Crystal & Method & Remark & Result \\
\hline
melt-quenched amorphous La0.54Hf0.46O0.995N0.49 & r2SCAN+rVV10 & a learned potential made the glass & mean Z*_Hf 4.36 e; mean Z*_La 4.18 e; mean Z*_N -3.22 e; mean Z*_O -2.68 e \\
melt-quenched amorphous 63Bi2O3–25Nb2O5–12Al2O3 (mol%) & r2SCAN+rVV10 & a learned potential made the glass; this method failed its lab check; its conductivities tend to be low & Allen-Feldman thermal conductivity at 600 K 0.628 W/m-K \\